1. B4 Co3 Ru3 Y2 (space group #10): r²SCAN magnetic moment per atom 0.08 μB/atom